{"formula": "Pd2Si", "sg": "P-62m", "case": "Fe2P prototype, [0001] tensile loading, all other stresses zero", "xc": "r2SCAN meta-GGA", "remark": "past the first instability in r2SCAN", "volumetric strain at a tensile strain of 42.5% [%]": 20.0, "volumetric strain at a tensile strain of 45% [%]": 21.8, "volumetric strain at a tensile strain of 47.5% [%]": 23.5, "volumetric strain at a tensile strain of 50% [%]": 25.1}
{"formula": "ZnSe (F-43m) with P on 6.25% of the Se sites (1.4×10²¹ cm⁻³)", "case": "periodic array of neutral dopants, at the undoped r2SCAN lattice, no spin-orbit coupling", "xc": "HSE06 on r2SCAN geometries", "remark": "not checked against measurements", "v_doped/v_undoped (band velocity at the Fermi surface, supercell folding corrected)": 1.03, "Bloch spectral weight of the unfolded band at the Fermi level E_F [%]": 72, "P contribution to the band at the Fermi level [%]": 16, "host band weight on the substitution site before doping (at the Fermi surface) [%]": 5.0}
{"formula": "near-interfacial silicon vacancy in a SiO2/Si0.5Ge0.5 heterostructure ((001) orientation, Si0.5Ge0.5 strained in plane to match silicon)", "case": "0.9 Å into the Si0.5Ge0.5 from interface 1, at a site bonded to 1 Ge + 2 O + 1 Si", "xc": "HSE06 hybrid DFT", "remark": "one site in one model; one charge is only metastable; the defect moves or rebonds away from this site; this method missed its lab check", "energy of the -1/-2 transition level relative to the valence-band edge of Si0.5Ge0.5 [eV]": 1.79, "trap level (-1/-2) below E_C of Si0.5Ge0.5 [eV]": -1.06, "-1/-2 trap level above the valence band edge of amorphous SiO2 [eV]": 5.78, "separation between the amorphous SiO2 conduction-band edge and the -1/-2 trap level, E_C − E_t [eV]": 1.69}
{"formula": "pair of oxygen atoms replacing neighboring tellurium atoms on opposite faces of a free-standing 2H-phase MoTe2 monolayer", "xc": "HSE06 hybrid DFT", "remark": "such sites, shapes and spins missed their lab check", "M_tot (spin only, q = 0) [Bohr magnetons]": 0.0, "M_tot (spin only, q = -1) [Bohr magnetons]": 1}
{"formula": "amorphous indium gallium zinc oxide with an atomic ratio of In:Ga:Zn = 4:2:3", "case": "O atom (neighbours Ga at 1.87 Å (which has 4 O), Ga at 1.88 Å (2 O), Zn at 1.98 Å (4 O); 2.81 Å from the defect) at an O vacancy with one H 2.8 Å away (charge 0; as H on metal; the missing O was bonded to 2 In and 1 Ga; the metals nearest to the vacant site are Ga at 1.8 Å, Ga at 2.3 Å, In at 2.4 Å, Zn at 2.5 Å and In at 2.9 Å)", "xc": "r2SCAN meta-GGA", "remark": "not checked against measurements; a learned potential made the glass; it may ionize in a larger cell; this form is never the stable one in HSE06", "A_iso(¹⁷O) [MHz]": -57.1, "smallest-magnitude ¹⁷O A-tensor principal component [MHz]": -48.0, "intermediate-magnitude principal value of the ¹⁷O hyperfine tensor [MHz]": -48.5, "¹⁷O hyperfine tensor eigenvalue of greatest magnitude [MHz]": -74.9}
{"formula": "alpha-Al2O3", "sg": "R-3c", "case": "oxygen vacancy defect next to a hafnium substitutional on aluminum, charge -2, spin 1/2, about C1 symmetry, nucleus: Al with 3 O at 1.78 to 1.88 Å, 2.57 Å from the atom with the most spin", "xc": "HSE06 hybrid DFT", "remark": "the isotropic part lacks core polarization", "²⁷Al principal hyperfine constant A_ii (smallest in magnitude) [MHz]": 94.7, "²⁷Al principal hyperfine constant A_ii (middle in magnitude) [MHz]": 96.8, "largest-magnitude principal value of the ²⁷Al hyperfine tensor [MHz]": 112}
{"formula": "the gas-phase oxidative addition Rh(hfac)(CO) + HCl → RhH(hfac)Cl(CO)", "case": "hfac: hexafluoroacetylacetonate", "xc": "ωB97X-D3(BJ)", "Rh Hirshfeld charge (product) [e]": 0.44}
{"formula": "formation of [Rh(SO4)(H2O)5]⁺ and H2O from [Rh(H2O)6]³⁺ and SO4²⁻ in aqueous solution", "case": "ligand, in any protonation state: sulfate", "xc": "LC-ωPBE-D3(BJ)/SMD//B3LYP-D4 with no outer waters", "remark": "the same calculation in ωB97M-V/SMD missed its lab check; the method's mean absolute error on like measurements is 10.4 log units", "lg K for complex formation at 25 °C": 20.2}
{"formula": "HfO2(-111) (monoclinic, hydroxylated, terminal OH 2.3/nm², bridging OH 2.3/nm²)", "case": "band of the twist of CH2 bonded to C and Ga (mixed with the rock of CH3 bonded to C; the lower in wavenumber of 2 such; one mode per cell) at the reacting site after the step O-H* + GaEt3 → O-GaEt2* + C2H6, A_cell = 1.3 nm²", "xc": "r2SCAN+rVV10", "remark": "the product may have lower forms", "share of the assigned vibration in the band [%]": 41}
{"formula": "bare Al(111)", "case": "gain peak (mostly the symmetric C-H stretch of CH3 bonded to Si) in the infrared difference spectrum (after less before, reacting groups only, field normal to the surface, 20 cm-1 line width) of the step SiMe3(NMe2) → SiMe3* + NMe2*, 1.1 nm² cell", "xc": "r2SCAN+rVV10", "remark": "such values missed their lab check in r2SCAN+rVV10; the product may have lower forms", "harmonic vibrational wavenumber ν̃ [1/cm]": 3001}
{"formula": "O2Ru", "sg": "P42/mnm", "case": "bound P–vacancy pair, with the vacancy on the Ru site,, P coordinated by 6 O, vacancy formation energy included, P referenced to P2 gas and removed Ru to elemental Ru", "xc": "RPBE on rescaled r2SCAN geometries", "remark": "not checked against measurements; run without spin, though r2SCAN would give the crystal moments", "solution energy without ZPE correction [eV]": -2.02, "energy of solution corrected for zero-point vibrations using r2SCAN frequencies [eV]": -1.97}
{"formula": "β-Si3N4(0001) with a NH2 coverage of 6.0 nm⁻² and a NH coverage of 6.0 nm⁻²", "case": "etch step (*N)SiF3 + HF(g) + HF(g) → *NH + HF(g) + SiF4(g) (HF breaking the last Si-N back bond, with a second HF as the proton's relay; once the site has reacted with 2 HF; the site also has a dative bond), A = 1.50 nm² per surface cell", "xc": "ωB97M-V//r2SCAN+rVV10", "remark": "not checked against measurements; a proton is already shared or passed in the adsorbed state; other bonds change too; the reference surface relaxed to a lower form", "initial-state coadsorption energy E_coads for both molecules (negative values indicate binding) [eV]": -1.50}
{"formula": "added Be atom in a-Ir45Ta55", "case": "seeded in the largest open-volume sites and relaxed, site-averaged", "xc": "PBEsol on r2SCAN geometries", "remark": "the same calculation in r2SCAN missed its lab check; a learned potential made the glass; single hops understate the barrier to diffusion", "migration barrier of the lowest-energy single hop, relative to its starting site [eV]": 1.31}
{"formula": "reaction Hf(NH3)Cp2Cl2* → Hf(NH2)Cp2Cl2* + H* on Hf/N-terminated HfN(100)", "xc": "harmonic transition-state theory on rev-vdW-DF2", "remark": "this method missed its lab check on barriers; an adsorbate's ring lies on the surface, and has nearly left its metal; the barrier may be far too high, as the path may not begin at the reactant's lowest pose; only an estimate, as no saddle converged", "log10 of the reverse rate coefficient in s⁻¹ per surface site at 300 °C, for unit coverages of the reacting species": -10.7}
{"formula": "amorphous indium-gallium oxide (2:1 In:Ga)", "case": "H atom (neighbours Ga at 1.73 Å (which has 3 O), In at 2.06 Å (5 O), In at 2.34 Å (5 O); nearest O at 2.60 and 2.76 Å) at an O vacancy holding one H (charge +1; as H on metal; the missing O was bonded to 2 In and 1 Ga; nearest metals Ga at 1.9 Å, In at 2.1 Å, In at 2.2 Å, In at 3.4 Å and In at 3.6 Å)", "xc": "r2SCAN meta-GGA", "remark": "such values missed their lab check, which had only other elements; a learned potential made the glass", "²H quadrupole coupling constant C_Q [MHz]": 0.047, "electric field gradient asymmetry parameter": 0.52}
{"formula": "the reaction HCOOH* → CHOH* + O* on Ir(111) precovered with 3.1 acac per nm²", "case": "1.61 nm² cell, acac: acetylacetonate", "xc": "harmonic transition-state theory on r2SCAN+rVV10//rev-vdW-DF2", "remark": "the same calculation in rev-vdW-DF2 missed its lab check on clean surfaces' barriers; the layer has a lower arrangement that the search missed; counts from the reactant's rearranged layer; the top may be too high, as its layer is in a higher form than the reactant's; the search may have missed a lower arrangement of the layer", "log10 of the unblocked reaction probability per gas-surface encounter at 300 °C (no blocking by the layer)": -12.6}